Relaxed structures from a DFT study of interstitial B at the 1/2⟨110⟩ edge dislocation in Ni (Fm-3m)

They can include metastable forms and reference structures, such as a clean host or a free molecule. Learned potentials proposed many of the starting structures, and made any amorphous part.

The defect in the dipole's cell (BNi744, net moment 476.1 μB), relaxed in RPBE with the first 494 atoms held:
745
Lattice="39.1815 0 0 0.065 24.6281 2.177 0 0 8.7077" pbc="T T T"
Ni 5.108 1.244 0.644
Ni 7.734 1.296 0.631
Ni 10.379 1.299 0.629
Ni 13.014 1.258 0.639
Ni 31.193 6.863 0.636
Ni 33.701 6.915 0.635
Ni 21.172 7.009 0.636
Ni 36.202 7.001 0.634
Ni 18.698 7.128 0.649
Ni 38.684 7.111 0.64
Ni 36.464 0.9 0.699
Ni 39.068 1.021 0.682
Ni 2.495 1.144 0.663
Ni 15.633 1.165 0.658
Ni 1.95 7.242 0.672
Ni 16.267 7.271 0.694
Ni 4.35 7.377 0.751
Ni 13.881 7.39 0.792
Ni 6.726 7.414 0.866
Ni 9.112 7.386 0.933
Ni 11.504 7.396 0.901
Ni 17.029 3.124 1.344
Ni 3.725 3.226 1.322
Ni 14.4 3.247 1.309
Ni 6.372 3.305 1.284
Ni 9.052 3.316 1.261
Ni 11.738 3.307 1.273
Ni 35.106 2.874 1.392
Ni 37.691 2.981 1.375
Ni 1.107 3.103 1.352
Ni 24.971 8.947 1.364
Ni 27.45 8.913 1.356
Ni 29.931 8.911 1.356
Ni 32.411 8.943 1.363
Ni 22.498 9.021 1.375
Ni 34.887 9.013 1.372
Ni 20.04 9.131 1.393
Ni 37.35 9.117 1.386
Ni 0.614 9.246 1.412
Ni 17.6 9.268 1.424
Ni 34.765 15.207 1.408
Ni 3.046 9.382 1.454
Ni 15.171 9.404 1.471
Ni 5.475 9.473 1.51
Ni 12.743 9.474 1.529
Ni 37.196 15.342 1.452
Ni 0.458 15.472 1.48
Ni 17.768 15.489 1.479
Ni 2.919 15.581 1.495
Ni 15.308 15.595 1.495
Ni 5.393 15.655 1.505
Ni 7.874 15.692 1.512
Ni 10.355 15.694 1.513
Ni 12.835 15.663 1.506
Ni 7.901 9.487 1.557
Ni 10.321 9.48 1.565
Ni 7.706 5.32 1.839
Ni 10.4 5.315 1.826
Ni 4.979 5.29 1.928
Ni 13.115 5.297 1.888
Ni 18.449 5.08 2.047
Ni 2.304 5.186 2.016
Ni 15.824 5.208 1.991
Ni 33.765 4.868 2.095
Ni 36.318 4.956 2.081
Ni 38.884 5.065 2.058
Ni 23.775 11.042 2.103
Ni 26.235 10.99 2.083
Ni 28.695 10.974 2.074
Ni 31.156 10.986 2.083
Ni 33.618 11.035 2.101
Ni 21.322 11.14 2.126
Ni 36.073 11.129 2.122
Ni 38.519 11.255 2.146
Ni 6.521 23.87 2.143
Ni 9.123 23.899 2.14
Ni 11.729 23.88 2.143
Ni 18.88 11.273 2.152
Ni 1.777 11.389 2.175
Ni 16.441 11.41 2.183
Ni 4.22 11.498 2.208
Ni 13.998 11.509 2.219
Ni 6.668 11.551 2.242
Ni 35.863 17.345 2.189
Ni 38.304 17.478 2.225
Ni 1.602 17.592 2.234
Ni 16.632 17.608 2.233
Ni 4.101 17.68 2.233
Ni 6.608 17.737 2.232
Ni 11.627 17.743 2.233
Ni 14.134 17.693 2.233
Ni 9.118 17.758 2.233
Ni 37.903 23.568 2.189
Ni 1.325 23.69 2.171
Ni 3.924 23.797 2.155
Ni 14.329 23.814 2.152
Ni 9.111 11.559 2.261
Ni 11.552 11.55 2.251
Ni 1.19 1.083 2.85
Ni 3.801 1.199 2.83
Ni 14.324 1.217 2.825
Ni 6.419 1.277 2.813
Ni 9.055 1.302 2.806
Ni 11.7 1.285 2.81
Ni 32.447 6.885 2.813
Ni 34.953 6.954 2.812
Ni 19.931 7.065 2.817
Ni 37.446 7.053 2.812
Ni 0.732 7.174 2.829
Ni 17.476 7.196 2.843
Ni 32.365 13.067 2.815
Ni 34.812 13.142 2.85
Ni 37.765 0.959 2.868
Ni 3.156 7.313 2.882
Ni 15.07 7.342 2.914
Ni 20.15 13.279 2.883
Ni 37.253 13.266 2.881
Ni 0.512 13.399 2.909
Ni 17.709 13.417 2.911
Ni 2.961 13.516 2.931
Ni 15.26 13.531 2.935
Ni 5.305 19.762 2.947
Ni 7.85 19.805 2.942
Ni 10.393 19.809 2.942
Ni 12.938 19.773 2.947
Ni 5.539 7.412 2.986
Ni 12.693 7.405 3.028
Ni 5.42 13.593 2.951
Ni 7.882 13.627 2.967
Ni 10.342 13.628 2.97
Ni 12.802 13.6 2.956
Ni 36.792 19.465 3.01
Ni 0.195 19.583 2.977
Ni 2.755 19.685 2.958
Ni 15.489 19.701 2.958
Ni 7.917 7.398 3.088
Ni 10.31 7.385 3.107
Ni 7.709 3.316 3.446
Ni 10.396 3.313 3.439
Ni 38.988 3.041 3.541
Ni 2.413 3.166 3.515
Ni 15.718 3.189 3.505
Ni 5.044 3.275 3.48
Ni 13.074 3.287 3.467
Ni 26.21 8.926 3.536
Ni 28.69 8.908 3.532
Ni 31.171 8.923 3.536
Ni 23.733 8.979 3.546
Ni 33.65 8.973 3.544
Ni 36.397 2.925 3.561
Ni 21.267 9.072 3.56
Ni 36.121 9.061 3.555
Ni 18.818 9.197 3.583
Ni 38.576 9.179 3.574
Ni 1.832 9.315 3.608
Ni 16.385 9.34 3.623
Ni 33.551 15.156 3.557
Ni 35.98 15.273 3.609
Ni 38.416 15.409 3.645
Ni 3.975 21.765 3.647
Ni 6.55 21.832 3.638
Ni 11.697 21.841 3.638
Ni 14.274 21.78 3.647
Ni 9.123 21.859 3.636
Ni 4.26 9.437 3.658
Ni 13.957 9.45 3.677
Ni 6.689 9.487 3.714
Ni 9.111 9.482 3.743
Ni 11.531 9.481 3.729
Ni 1.686 15.53 3.666
Ni 16.54 15.546 3.665
Ni 4.155 15.623 3.677
Ni 14.072 15.634 3.678
Ni 6.633 15.678 3.686
Ni 9.115 15.697 3.69
Ni 11.595 15.683 3.687
Ni 37.983 21.548 3.684
Ni 1.394 21.666 3.663
Ni 9.055 5.318 4.001
Ni 11.751 5.312 4.023
Ni 6.346 5.315 4.052
Ni 14.48 5.262 4.12
Ni 37.598 5.008 4.248
Ni 0.997 5.125 4.218
Ni 17.145 5.144 4.201
Ni 3.63 5.245 4.156
Ni 35.04 4.909 4.266
Ni 25.005 11.011 4.269
Ni 27.465 10.979 4.253
Ni 29.926 10.977 4.254
Ni 32.387 11.005 4.269
Ni 22.548 11.086 4.291
Ni 34.847 11.077 4.288
Ni 20.1 11.204 4.315
Ni 37.297 11.19 4.31
Ni 0.557 11.322 4.337
Ni 17.661 11.343 4.344
Ni 2.625 23.747 4.339
Ni 5.222 23.839 4.325
Ni 15.63 23.765 4.337
Ni 7.821 23.89 4.318
Ni 10.426 23.895 4.318
Ni 13.029 23.852 4.323
Ni 2.998 11.449 4.368
Ni 5.444 11.532 4.402
Ni 12.774 11.536 4.413
Ni 15.22 11.467 4.377
Ni 7.89 11.559 4.431
Ni 10.331 11.557 4.436
Ni 37.078 17.414 4.389
Ni 0.359 17.538 4.409
Ni 2.849 17.64 4.411
Ni 5.354 17.713 4.409
Ni 12.881 17.723 4.41
Ni 15.385 17.654 4.41
Ni 7.863 17.752 4.409
Ni 10.373 17.755 4.41
Ni 36.598 23.506 4.375
Ni 39.206 23.63 4.357
Ni 39.068 1.021 5.036
Ni 2.495 1.144 5.017
Ni 5.109 1.244 4.998
Ni 15.633 1.165 5.012
Ni 7.734 1.296 4.985
Ni 10.379 1.299 4.983
Ni 13.014 1.258 4.993
Ni 31.193 6.863 4.99
Ni 33.701 6.915 4.989
Ni 21.172 7.009 4.99
Ni 36.202 7.001 4.988
Ni 18.698 7.128 5.003
Ni 38.684 7.111 4.994
Ni 1.95 7.242 5.026
Ni 16.267 7.271 5.048
Ni 31.142 13.051 4.976
Ni 33.589 13.097 5.01
Ni 21.369 13.211 5.044
Ni 36.033 13.2 5.043
Ni 36.464 0.9 5.053
Ni 4.35 7.376 5.105
Ni 13.881 7.39 5.146
Ni 18.93 13.349 5.075
Ni 38.473 13.333 5.073
Ni 1.735 13.461 5.097
Ni 16.486 13.479 5.1
Ni 4.189 13.56 5.118
Ni 6.651 13.615 5.137
Ni 9.112 13.63 5.148
Ni 11.572 13.618 5.142
Ni 14.032 13.571 5.123
Ni 1.477 19.636 5.143
Ni 4.031 19.727 5.128
Ni 14.212 19.741 5.128
Ni 6.578 19.788 5.12
Ni 9.122 19.812 5.119
Ni 11.665 19.796 5.121
Ni 6.726 7.414 5.22
Ni 38.089 19.525 5.168
Ni 9.112 7.386 5.287
Ni 11.504 7.395 5.255
Ni 6.372 3.305 5.638
Ni 9.051 3.316 5.615
Ni 11.738 3.307 5.626
Ni 35.106 2.874 5.746
Ni 37.691 2.981 5.728
Ni 1.107 3.103 5.706
Ni 17.029 3.124 5.698
Ni 3.725 3.226 5.675
Ni 14.4 3.247 5.663
Ni 24.971 8.947 5.717
Ni 27.45 8.913 5.71
Ni 29.931 8.911 5.71
Ni 32.411 8.943 5.716
Ni 22.498 9.021 5.729
Ni 34.887 9.013 5.726
Ni 20.04 9.131 5.746
Ni 37.35 9.117 5.739
Ni 0.614 9.246 5.765
Ni 17.6 9.268 5.778
Ni 3.046 9.382 5.808
Ni 15.171 9.404 5.825
Ni 34.765 15.207 5.761
Ni 37.196 15.342 5.806
Ni 0.458 15.472 5.834
Ni 17.768 15.489 5.833
Ni 2.919 15.581 5.849
Ni 15.308 15.595 5.849
Ni 0.1 21.609 5.85
Ni 2.686 21.719 5.832
Ni 15.564 21.736 5.831
Ni 5.263 21.803 5.819
Ni 12.985 21.815 5.818
Ni 7.837 21.851 5.813
Ni 10.41 21.855 5.814
Ni 5.475 9.473 5.864
Ni 7.901 9.487 5.911
Ni 10.321 9.48 5.919
Ni 12.743 9.474 5.883
Ni 5.393 15.655 5.858
Ni 7.874 15.692 5.866
Ni 10.355 15.694 5.867
Ni 12.835 15.663 5.86
Ni 36.681 21.485 5.874
Ni 7.706 5.32 6.193
Ni 10.4 5.315 6.18
Ni 13.115 5.297 6.241
Ni 15.824 5.208 6.345
Ni 4.98 5.29 6.282
Ni 33.765 4.868 6.449
Ni 36.318 4.956 6.435
Ni 18.449 5.08 6.401
Ni 38.884 5.065 6.412
Ni 2.304 5.186 6.37
Ni 26.235 10.99 6.437
Ni 28.695 10.974 6.428
Ni 31.156 10.986 6.437
Ni 23.775 11.042 6.457
Ni 33.618 11.035 6.455
Ni 21.322 11.14 6.479
Ni 36.073 11.129 6.476
Ni 18.88 11.273 6.506
Ni 38.519 11.255 6.5
Ni 1.777 11.389 6.529
Ni 16.441 11.41 6.537
Ni 35.863 17.345 6.543
Ni 37.903 23.568 6.542
Ni 1.325 23.69 6.525
Ni 3.924 23.797 6.508
Ni 14.329 23.814 6.506
Ni 6.521 23.87 6.497
Ni 9.123 23.899 6.494
Ni 11.729 23.88 6.496
Ni 4.22 11.498 6.562
Ni 13.998 11.509 6.572
Ni 6.668 11.551 6.596
Ni 9.111 11.559 6.614
Ni 11.552 11.55 6.605
Ni 38.304 17.478 6.579
Ni 1.602 17.592 6.588
Ni 16.632 17.608 6.587
Ni 4.101 17.68 6.587
Ni 6.608 17.737 6.586
Ni 11.627 17.743 6.587
Ni 14.134 17.693 6.587
Ni 9.118 17.758 6.587
Ni 37.765 0.959 7.222
Ni 1.19 1.083 7.204
Ni 3.801 1.199 7.184
Ni 14.324 1.217 7.179
Ni 6.419 1.277 7.167
Ni 9.056 1.302 7.16
Ni 11.699 1.285 7.164
Ni 32.447 6.885 7.167
Ni 34.953 6.954 7.166
Ni 19.931 7.065 7.171
Ni 37.446 7.053 7.167
Ni 0.732 7.174 7.183
Ni 17.476 7.196 7.197
Ni 3.156 7.313 7.236
Ni 32.365 13.067 7.169
Ni 34.812 13.142 7.204
Ni 20.15 13.279 7.237
Ni 37.253 13.266 7.235
Ni 15.07 7.342 7.268
Ni 5.539 7.412 7.34
Ni 0.512 13.399 7.263
Ni 17.709 13.417 7.265
Ni 2.961 13.516 7.285
Ni 15.26 13.531 7.289
Ni 5.42 13.593 7.305
Ni 7.882 13.627 7.321
Ni 10.342 13.628 7.324
Ni 12.802 13.6 7.31
Ni 0.195 19.583 7.331
Ni 2.755 19.685 7.312
Ni 15.489 19.701 7.312
Ni 5.305 19.762 7.3
Ni 7.85 19.805 7.296
Ni 10.393 19.809 7.296
Ni 12.938 19.773 7.301
Ni 7.917 7.398 7.442
Ni 12.694 7.405 7.382
Ni 36.792 19.465 7.364
Ni 10.31 7.385 7.461
Ni 5.044 3.275 7.834
Ni 7.709 3.316 7.8
Ni 10.396 3.314 7.793
Ni 13.074 3.287 7.821
Ni 36.397 2.925 7.915
Ni 38.988 3.041 7.895
Ni 2.413 3.167 7.869
Ni 15.718 3.19 7.859
Ni 26.21 8.926 7.89
Ni 28.69 8.908 7.886
Ni 31.171 8.923 7.89
Ni 23.733 8.979 7.9
Ni 33.65 8.973 7.898
Ni 21.267 9.072 7.914
Ni 36.121 9.061 7.909
Ni 18.818 9.197 7.937
Ni 38.576 9.179 7.928
Ni 33.551 15.156 7.911
Ni 1.832 9.315 7.962
Ni 16.385 9.34 7.977
Ni 4.26 9.437 8.012
Ni 13.957 9.45 8.031
Ni 35.98 15.273 7.963
Ni 38.416 15.409 7.999
Ni 1.686 15.53 8.02
Ni 16.54 15.546 8.019
Ni 4.155 15.623 8.031
Ni 14.072 15.634 8.032
Ni 6.633 15.678 8.04
Ni 9.115 15.697 8.045
Ni 11.595 15.683 8.042
Ni 37.984 21.548 8.038
Ni 1.394 21.666 8.017
Ni 3.975 21.765 8.001
Ni 6.55 21.832 7.992
Ni 11.697 21.841 7.992
Ni 14.274 21.78 8.001
Ni 9.123 21.859 7.99
Ni 6.689 9.487 8.068
Ni 9.111 9.482 8.098
Ni 11.531 9.481 8.083
Ni 6.346 5.315 8.406
Ni 9.054 5.318 8.355
Ni 11.751 5.312 8.377
Ni 3.63 5.245 8.51
Ni 14.48 5.262 8.474
Ni 35.04 4.909 8.62
Ni 37.598 5.008 8.602
Ni 0.997 5.125 8.572
Ni 17.145 5.144 8.556
Ni 25.005 11.011 8.623
Ni 27.465 10.979 8.608
Ni 29.926 10.976 8.608
Ni 32.387 11.005 8.623
Ni 22.548 11.086 8.645
Ni 34.847 11.077 8.642
Ni 20.1 11.204 8.669
Ni 37.297 11.19 8.664
Ni 0.557 11.322 8.691
Ni 17.661 11.343 8.698
Ni 2.998 11.449 8.722
Ni 15.22 11.467 8.731
Ni 37.078 17.414 8.743
Ni 36.598 23.506 8.729
Ni 39.206 23.63 8.711
Ni 2.625 23.747 8.694
Ni 5.222 23.839 8.679
Ni 15.63 23.765 8.691
Ni 7.821 23.89 8.672
Ni 10.426 23.895 8.672
Ni 13.029 23.852 8.677
Ni 5.444 11.532 8.757
Ni 12.774 11.536 8.767
Ni 7.89 11.559 8.785
Ni 10.331 11.557 8.79
Ni 0.359 17.538 8.763
Ni 2.85 17.64 8.765
Ni 5.354 17.713 8.763
Ni 12.881 17.723 8.764
Ni 15.385 17.654 8.764
Ni 7.863 17.752 8.763
Ni 10.373 17.755 8.764
Ni 31.142 13.051 9.331
Ni 33.589 13.097 9.364
Ni 21.369 13.211 9.398
Ni 36.033 13.2 9.397
Ni 18.93 13.349 9.429
Ni 38.473 13.333 9.427
Ni 1.735 13.461 9.452
Ni 16.486 13.479 9.454
Ni 4.189 13.56 9.472
Ni 6.651 13.615 9.491
Ni 9.112 13.63 9.502
Ni 11.572 13.618 9.496
Ni 14.032 13.571 9.477
Ni 38.089 19.525 9.522
Ni 1.477 19.636 9.497
Ni 4.031 19.727 9.482
Ni 14.212 19.741 9.482
Ni 6.578 19.788 9.475
Ni 9.121 19.812 9.473
Ni 11.665 19.796 9.475
Ni 36.681 21.485 10.228
Ni 0.1 21.609 10.204
Ni 2.686 21.719 10.186
Ni 15.564 21.736 10.185
Ni 5.263 21.803 10.173
Ni 12.985 21.815 10.173
Ni 7.837 21.851 10.168
Ni 10.41 21.855 10.168
Ni 28.682 6.847 0.634
Ni 23.668 6.92 0.634
Ni 26.174 6.866 0.634
Ni 26.064 0.737 0.718
Ni 28.681 0.714 0.729
Ni 31.28 0.733 0.726
Ni 23.448 0.808 0.713
Ni 33.872 0.8 0.717
Ni 20.848 0.915 0.696
Ni 18.243 1.042 0.679
Ni 25.07 15.128 1.35
Ni 24.806 2.799 1.397
Ni 27.385 2.754 1.403
Ni 29.96 2.756 1.407
Ni 32.532 2.797 1.404
Ni 22.224 2.885 1.386
Ni 19.635 2.997 1.369
Ni 32.337 15.124 1.353
Ni 22.639 15.21 1.407
Ni 20.21 15.354 1.451
Ni 28.706 17.197 1.938
Ni 26.314 17.211 1.981
Ni 31.09 17.179 2.001
Ni 26.131 4.814 2.097
Ni 28.675 4.795 2.101
Ni 31.219 4.814 2.101
Ni 23.583 4.874 2.09
Ni 21.026 4.966 2.075
Ni 23.939 17.2 2.103
Ni 33.465 17.216 2.109
Ni 21.547 17.352 2.188
Ni 19.107 17.491 2.223
Ni 27.493 23.323 2.195
Ni 30.086 23.305 2.237
Ni 24.693 23.371 2.181
Ni 32.696 23.355 2.227
Ni 35.299 23.449 2.208
Ni 22.122 23.455 2.204
Ni 19.523 23.587 2.186
Ni 16.926 23.711 2.169
Ni 16.938 1.105 2.846
Ni 24.92 6.889 2.811
Ni 27.428 6.853 2.811
Ni 29.937 6.852 2.812
Ni 22.418 6.962 2.811
Ni 27.477 13.048 2.789
Ni 29.918 13.042 2.79
Ni 25.034 13.072 2.816
Ni 27.391 0.73 2.901
Ni 29.989 0.723 2.907
Ni 24.738 0.777 2.893
Ni 32.578 0.763 2.9
Ni 35.168 0.848 2.886
Ni 22.144 0.862 2.882
Ni 19.545 0.979 2.865
Ni 22.589 13.149 2.851
Ni 20.612 19.474 3.003
Ni 18.04 19.598 2.973
B 26.072 22.236 2.995
Ni 23.235 19.327 3.063
Ni 34.166 19.347 3.069
Ni 26.035 19.301 3.195
Ni 28.782 19.261 3.214
Ni 31.469 19.279 3.169
Ni 18.333 3.061 3.535
Ni 26.281 15.127 3.5
Ni 28.699 15.118 3.482
Ni 31.122 15.11 3.505
Ni 23.513 2.841 3.571
Ni 26.096 2.771 3.576
Ni 28.677 2.754 3.585
Ni 31.249 2.775 3.585
Ni 33.82 2.833 3.577
Ni 20.929 2.94 3.557
Ni 23.854 15.158 3.559
Ni 21.426 15.281 3.608
Ni 18.991 15.424 3.644
Ni 32.763 21.322 3.744
Ni 22.021 21.432 3.701
Ni 35.381 21.425 3.71
Ni 19.431 21.565 3.68
Ni 16.85 21.684 3.661
Ni 24.58 21.268 3.778
Ni 27.522 21.25 3.833
Ni 30.122 21.284 3.773
Ni 27.507 17.225 4.124
Ni 29.901 17.194 4.136
Ni 19.74 5.022 4.24
Ni 25.127 17.205 4.213
Ni 32.278 17.182 4.231
Ni 24.858 4.839 4.272
Ni 27.403 4.799 4.277
Ni 29.948 4.801 4.28
Ni 32.492 4.838 4.277
Ni 22.305 4.917 4.261
Ni 22.747 17.271 4.331
Ni 34.658 17.275 4.333
Ni 20.333 17.425 4.387
Ni 17.872 17.552 4.406
Ni 28.791 23.318 4.433
Ni 31.394 23.328 4.412
Ni 23.414 23.411 4.402
Ni 33.998 23.398 4.395
Ni 20.824 23.523 4.373
Ni 18.224 23.651 4.355
Ni 26.096 23.388 4.525
Ni 18.243 1.042 5.033
Ni 28.682 6.847 4.989
Ni 23.668 6.921 4.989
Ni 26.174 6.865 4.989
Ni 28.698 13.044 4.963
Ni 23.811 13.103 5.011
Ni 26.257 13.057 4.976
Ni 26.062 0.72 5.057
Ni 28.681 0.71 5.079
Ni 31.282 0.736 5.083
Ni 23.448 0.806 5.064
Ni 33.872 0.8 5.071
Ni 20.847 0.916 5.052
Ni 16.762 19.652 5.141
Ni 21.933 19.411 5.206
Ni 35.49 19.403 5.21
Ni 19.325 19.539 5.162
Ni 24.651 19.305 5.338
Ni 32.821 19.304 5.295
Ni 27.4 19.287 5.415
Ni 30.105 19.277 5.381
Ni 24.809 2.794 5.749
Ni 22.224 2.884 5.742
Ni 19.634 2.998 5.724
Ni 25.069 15.136 5.703
Ni 27.49 15.125 5.662
Ni 29.91 15.112 5.665
Ni 32.336 15.124 5.707
Ni 27.382 2.749 5.755
Ni 29.96 2.754 5.762
Ni 32.533 2.798 5.759
Ni 22.639 15.212 5.762
Ni 20.211 15.354 5.805
Ni 18.142 21.627 5.847
Ni 31.441 21.294 5.938
Ni 23.339 21.372 5.911
Ni 34.073 21.368 5.903
Ni 20.732 21.498 5.867
Ni 26.043 21.29 5.968
Ni 28.787 21.288 5.979
Ni 26.311 17.215 6.339
Ni 28.704 17.212 6.291
Ni 23.584 4.872 6.443
Ni 21.026 4.965 6.429
Ni 31.089 17.184 6.352
Ni 26.131 4.811 6.451
Ni 28.674 4.792 6.455
Ni 31.219 4.813 6.456
Ni 23.937 17.215 6.454
Ni 33.465 17.216 6.463
Ni 21.547 17.354 6.542
Ni 19.525 23.587 6.541
Ni 16.926 23.711 6.523
Ni 19.107 17.491 6.576
Ni 27.447 23.302 6.6
Ni 30.087 23.313 6.595
Ni 24.737 23.351 6.587
Ni 32.695 23.356 6.582
Ni 35.299 23.449 6.562
Ni 22.126 23.461 6.559
Ni 27.478 13.046 7.141
Ni 29.919 13.041 7.143
Ni 27.363 0.708 7.241
Ni 24.762 0.758 7.234
Ni 35.168 0.848 7.24
Ni 22.154 0.853 7.235
Ni 19.547 0.978 7.219
Ni 16.938 1.105 7.2
Ni 24.92 6.888 7.165
Ni 27.428 6.851 7.165
Ni 29.937 6.851 7.166
Ni 22.418 6.961 7.165
Ni 22.588 13.149 7.205
Ni 25.034 13.072 7.168
Ni 29.975 0.711 7.259
Ni 32.576 0.762 7.254
Ni 18.04 19.598 7.326
Ni 23.241 19.345 7.42
Ni 34.167 19.347 7.423
Ni 20.612 19.474 7.353
Ni 31.467 19.281 7.52
Ni 26.032 19.301 7.582
Ni 28.768 19.275 7.575
Ni 28.701 15.114 7.833
Ni 28.67 2.745 7.934
Ni 23.519 2.834 7.922
Ni 26.096 2.765 7.93
Ni 31.245 2.769 7.937
Ni 33.819 2.832 7.931
Ni 20.932 2.937 7.909
Ni 18.334 3.061 7.889
Ni 26.282 15.118 7.852
Ni 31.123 15.111 7.858
Ni 23.853 15.159 7.911
Ni 21.426 15.283 7.962
Ni 18.991 15.423 7.998
Ni 19.434 21.564 8.033
Ni 16.851 21.684 8.015
Ni 24.647 21.315 8.063
Ni 27.441 21.285 8.106
Ni 30.117 21.282 8.129
Ni 32.761 21.322 8.097
Ni 22.027 21.431 8.056
Ni 35.38 21.425 8.064
Ni 27.508 17.206 8.474
Ni 29.899 17.194 8.487
Ni 24.859 4.838 8.625
Ni 27.403 4.798 8.63
Ni 29.946 4.798 8.632
Ni 32.491 4.837 8.63
Ni 22.307 4.915 8.614
Ni 19.741 5.021 8.594
Ni 25.131 17.184 8.566
Ni 32.276 17.183 8.584
Ni 22.751 17.279 8.684
Ni 34.658 17.275 8.686
Ni 20.332 17.424 8.74
Ni 26.087 23.314 8.723
Ni 23.432 23.395 8.731
Ni 33.997 23.398 8.749
Ni 20.826 23.522 8.726
Ni 18.225 23.651 8.708
Ni 17.872 17.552 8.76
Ni 28.765 23.296 8.754
Ni 31.391 23.326 8.766
Ni 28.698 13.042 9.316
Ni 26.257 13.053 9.329
Ni 23.811 13.102 9.364
Ni 19.319 19.538 9.515
Ni 16.76 19.652 9.494
Ni 24.561 19.273 9.646
Ni 32.825 19.303 9.648
Ni 21.906 19.404 9.554
Ni 35.49 19.403 9.563
Ni 30.125 19.268 9.73
Ni 27.449 19.258 9.752
Ni 27.49 15.118 10.015
Ni 29.911 15.108 10.018
Ni 26.017 21.181 10.119
Ni 23.318 21.352 10.232
Ni 20.726 21.498 10.221
Ni 18.14 21.626 10.2
Ni 28.795 21.266 10.291
Ni 31.444 21.293 10.291
Ni 34.074 21.367 10.257
